Simulation summary

Ag2In2Li (R-3m) by PBE (remark: doubtful: the cell and its end members may not have kept one structure) -> ΔH_mix relative to Li3In2 (R-3m) and Ag3In2 (R-3m) -50.36 meV/atom